Calculated properties

r2SCAN gives Co1 Hf1 Sc2 in Pnma, orthorhombic a total DOS at the Fermi energy calculated with SOC of 0.94 per eV per atom and a spin-orbit-corrected cohesive energy E$_{coh}$ of 4.78 eV atom⁻¹.
HSE06 gives C11H17N3O4S in P-1 a computed E$_{g}$ (direct) of 3.45 eV and a computed E$_{g}$ (with SOC) of 3.41 eV.
r2SCAN predicts that Ca1 Mg1 Sc2 in P4mm, tetragonal has a main component V$_{zz}$ of the EFG tensor at Ca of -1.05 ×10²¹ V/m², a quadrupole asymmetry parameter for calcium of 0.00, a magnitude of the Ca quadrupole coupling constant of 1.04 MHz, a maximum calcium nuclear quadrupole resonance (NQR) frequency of 0.223 MHz, a main component V$_{zz}$ of the EFG tensor at Mg of -0.14 ×10²¹ V/m² and a quadrupole asymmetry parameter for magnesium of 0.00.
r²SCAN shifted to the HSE06 gap predicts that spinel CuFeRh$_{4}$S$_{8}$ has an absorption coefficient at 589 nm from direct transitions of 42 per μm and a limiting efficiency of a 0.5-micrometre-thick solar cell based on the direct absorption spectrum of 32.2 %.
r²SCAN+rVV10 predicts that K1 Pu2 Se6 Tl3 in C2/m, monoclinic has a splitting between the top valence band and the next same-spin band of 0.00 eV.
r2SCAN gives Au1 Zn5 Zr6 in Immm, orthorhombic a compression modulus of 118 GPa.
r2SCAN predicts that Hf2ZnC in R-3m has a bandwidth of hyperbolic dispersion of 0.00 eV and a mean ε2 over 800–2500 nm (interband only, no Drude term) of 24.
r²SCAN+rVV10 gives Li3 S4 Ta1 in P-43m, cubic a V/N of 27.0 A^3/atom.
r2SCAN gives Cr1 Mo4 W1 in P4/mmm, tetragonal an interband imaginary permittivity ε″ at 0.5 eV of 45, an interband imaginary permittivity ε″ at 0.75 eV of 82, an interband imaginary permittivity ε″ at 1 eV of 53, an interband imaginary permittivity ε″ at 1.25 eV of 33, an interband imaginary permittivity ε″ at 1.5 eV of 29 and an interband imaginary permittivity ε″ at 2 eV of 29.
r2SCAN predicts that Mg5 Zn4 in P6$_{3}$/mcm, hexagonal has a Zn 3d contribution to N(E$_{F}$) in states per eV per Zn atom of 0.005.
HSE06 gives Be2 Cd1 F6 in C2/c, monoclinic a computed bandgap of 7.34 eV.
r2SCAN gives As4 Mo3 Ti1 in Pm, monoclinic a 400–700 nm absorption cross section per volume of a sphere in water in the small-particle limit of 12 μm²/μm³ and a 700–1350 nm absorption cross section per volume of a sphere in water in the small-particle limit of 4.5 μm²/μm³.